Calculated properties

Calculations on aluminum-site calcium neighboring aluminum-site lanthanum (CaAl–LaAl) in corundum (aluminum oxide) (spin-1/2 center with charge 0 and roughly C1 symmetry) with DD-PBE0 on HSE06 geometries yield a N↑ − N↓ summed over all Al atoms of -0.01 electrons, a N↑ − N↓ summed over all Ca atoms of -0.01 electrons, a N↑ − N↓ summed over all La atoms of 0.03 electrons and a N↑ − N↓ summed over all O atoms of 0.99 electrons. Calculations on S on N's site next to a vacancy of Al in wurtzite AlN in P63mc (charge -1, spin 1/2, about C1 symmetry) with r2SCAN on HSE06 geometries yield a N↑ − N↓ summed over all Al atoms of 0.01 electrons, a N↑ − N↓ summed over all N atoms of 0.94 electrons and a N↑ − N↓ summed over all S atoms of 0.04 electrons.